Within HSE06 hybrid DFT, V_O with added Cl near the a-SiO₂/a-InGaZnO₄ interface (model 2) (a-InGaZnO₄ side of interface 1, d = 6.6 Å) (remark: one site in one model; not checked against measurements) is found to have a dissociation energy for release of a free Cl atom, defect charge q = +1 in both initial and final states of 4.22 eV and a binding energy Eb referenced to an isolated Cl atom, positive for a bound state, for the Fermi level at the conduction band minimum of amorphous InGaZnO₄ of 3.57 eV.